Simulation summary

Crystal  Space group  Method  Result
triclinic (C4H10N2)(C6H6O2)  P-1  r²SCAN+rVV10  hole effective mass at 8° from the a axis 3.5 m_e; hole effective mass at 9° from the normal to the ac plane 14 m_e
C18H30N8NiO10  P-1  r²SCAN+rVV10  effective hole mass along a direction 7 degrees from the crystallographic b axis 18 m_e; hole effective mass at 2° from the a axis 46 m_e
monoclinic NaSi2BO6  C2/c  DFT-r2SCAN  hole effective mass mh* at 2° from the (100) normal 1.9 m_e; effective hole mass parallel to b 3.5 m_e; effective hole mass along a direction tilted 2° from the c axis 5.7 m_e
GdSbTe3  R3m  r²SCAN+rVV10  hole effective mass in the ab plane 0.63 m_e; c-axis hole mass mh,c 0.51 m_e
monoclinic TiRb2I4F2  C2/m  r²SCAN+rVV10  effective hole mass parallel to b 0.58 m_e; effective mass of holes at an angle of 22° to [101] 1.2 m_e
orthorhombic PbICl  Pnma  r²SCAN+rVV10  c-axis hole mass mh,c 1.4 m_e; effective hole mass parallel to b 1.4 m_e; hole effective mass along the a axis 3.3 m_e
tetragonal SnGaAgS4  I-4  r²SCAN+rVV10  hole effective mass in the ab plane 1.9 m_e; c-axis hole mass mh,c 2.6 m_e
orthorhombic AlNaRb2As2  Ibam  r²SCAN+rVV10  c-axis hole mass mh,c 0.97 m_e; hole effective mass along the a axis 2.3 m_e; effective hole mass parallel to b 41 m_e
monoclinic MnK2PO3F4  P2_1/c  r²SCAN+U  effective hole mass parallel to b 3.0 m_e
Fe2TiO5  C2/c  r²SCAN+U  effective hole mass along a direction tilted 14° from the c axis 1.2 m_e; effective hole mass parallel to b 4.0 m_e; hole effective mass mh* at 14° from the (100) normal 6.8 m_e
triclinic C16H20CuN14  P-1  r²SCAN+rVV10  effective hole mass along a direction tilted 14° from the c axis 8.1 m_e; effective mass of holes at an angle of 21° to [110] 38 m_e
monoclinic Tl3O2H  C2/m  r²SCAN+rVV10  effective hole mass along a direction tilted 9° from the c axis 0.61 m_e; effective hole mass parallel to b 2.1 m_e; hole effective mass mh* at 9° from the (100) normal 5.0 m_e